DFT results

[r2SCAN+rVV10] adsorbed fluorine atom on a freestanding β-Sb monolayer (remark: such values missed their lab check): (+1/0) charge transition level above the VBM = 0.01 eV, (+1/0) charge transition level below the CBM = 1.49 eV, ε(+1/0) vs. vacuum = -5.06 eV, (0/−1) charge transition level above the VBM = 0.73 eV, (0/−1) charge transition level below the CBM = 0.77 eV, ε(0/-1) vs. vacuum = -4.34 eV
[PBEsol ΔSCF on r2SCAN geometries] a-Al2O3 between two TiN(001) contacts (5.2 extra O/nm²), Al atom (bonded to 5 O at 1.75 to 1.99 Å; 4.0 Å into the amorphous Al2O3 from the electrode's outer plane) in a stack (remark: atoms' shifts narrowly missed their lab check; one small model of the interface; the stack has a lower, rebuilt form; the oxide's binding energies are probably too high): Al 2p core-electron binding energy (CEBE) from the Fermi level, with one-line calibration to experiment = 74.13 eV
[r2SCAN-D4//ωB97X-D3(BJ)] gas-phase dissociation Et2O → CH3CH2OCH2CH2 + H, parent molecule: diethyl ether (remark: not checked against measurements): BDE at 0 K = 4.09 eV
[r2SCAN-D4//ωB97X-D3(BJ)] gas-phase dissociative ionization e⁻ + SiCl3(OiPr) → SiCl3⁺ + OiPr + 2 e⁻ (remark: not checked against measurements): Eth (thermochemical, 0 K) = 12.75 eV
[r2SCAN+rVV10] isolated slab with 8 metal-atom layers built from bulk ferroelectric Pca21 HfO2 in the (011) orientation, polar axis c, with 4 H2O taken up on each face per 37 Å² cell (remark: not checked against measurements): cation layer 7 effective coordination number (layers numbered from the +P face) = 6.7, cation layer 8 effective coordination number (layers numbered from the +P face) = 6.6
[ωB97M-V/SMD//B3LYP-D4] the aqueous cleavage of the Si-O bond of Si(NH2)3-OSiH3 (a cluster model of silicon oxynitride) by water (helped by H3PO4), 3 further explicit waters, etchant at 1 mol/L, associative path (remark: this method missed its lab check): electronic energy change on forming the reactant complex from the isolated reactants = -69.3 kJ mol⁻¹, electronic energy of the Si–O bond-forming first transition state with respect to the separated reactants = -64.2 kJ mol⁻¹, electronic energy of the first intermediate (adduct) relative to the separated reactants = -76.1 kJ mol⁻¹, electronic energy of TS2 (H transfer) relative to the separated reactants = -64.6 kJ mol⁻¹, electronic energy of the second intermediate (adduct) relative to the isolated reactants = -78.0 kJ mol⁻¹, ΔE(TS3) vs. separated reactants (2 H transfers) = -76.9 kJ mol⁻¹
[CCSD(T)-corrected RPA+rSE//r2SCAN+rVV10] H2S on a-Si3N4 with 4.3 NH2 and 4.3 NH per nm², coverage 0.86 per nm², intact (remark: not checked against measurements; one small patch, and a learned potential made the glass; the surface is metastable, as it has a lower form): E_ads (negative for stable adsorption) = -0.41 eV
[LAK on r2SCAN geometries] amorphous InGaZnO_x (In/Ga/Zn molar ratio 10/1/1), O atom (of a hydroxyl; neighbours In at 2.12 Å (which has 6 O), In at 2.12 Å (5 O); H at 0.992 Å; 0.99 Å from the defect) at interstitial H (charge -1; as a hydroxyl; nearest metals In at 2.6 Å, In at 2.6 Å, In at 2.6 Å, In at 2.7 Å and In at 3.4 Å) (remark: such values missed their lab check; a learned potential made the glass; it may ionize in a larger cell; metals trap two of the electrons, and in HSE06 such forms are almost never as stable as charge +1): oxygen-17 quadrupolar coupling C_Q = 6.60 MHz, asymmetry ηQ of the quadrupole coupling tensor = 0.60
[harmonic transition-state theory on r2SCAN+rVV10//rev-vdW-DF2] CHCHC(a) → CCHC(a) + H(a) on the Al-terminated (110) face of Al3Ti (remark: the same calculation in rev-vdW-DF2 missed its lab check on barriers): log10 kf(200 °C) in s⁻¹ = 2.1, log10 kf(300 °C) in s⁻¹ = 4.1, log10 kf(400 °C) in s⁻¹ = 5.4, log10 of the site-normalized backward rate constant in s⁻¹ at unit coverages, 300 °C = 5.9
[B2GP-PLYP-D3(BJ)//ωB97X-D3(BJ)] gaseous SeH(SiMe3), name: hydrido(trimethylsilyl)selenium (remark: not checked against measurements): ionisation energy (vertical) = 8.77 eV, ionization energy (adiabatic) = 8.48 eV
[HSE06 on r2SCAN geometries] amorphous ternary oxide containing indium and zinc in a mole ratio of 1 to 5, Zn atom (bonded to 4 O; 2.45 Å from the defect) at interstitial H (charge -1; as a hydroxyl; nearest metals Zn at 2.4 Å, Zn at 2.5 Å, Zn at 2.5 Å, Zn at 2.6 Å and Zn at 2.7 Å) (remark: such values missed their lab check; a learned potential made the glass; metals trap two of the electrons, and in HSE06 such forms are almost never as stable as charge +1; includes a lasting rearrangement of the glass): QCC C_Q for Zn-67 = 36.9 MHz
[r²SCAN] zb-GaN:Ge with Ge on 12.5% of cation sites and compensating cation vacancies on 4.17%, stress-free, one quasi-random Ga40Ge6N48 cell (remark: not checked against measurements): a-axis lattice constant = 4.490 Å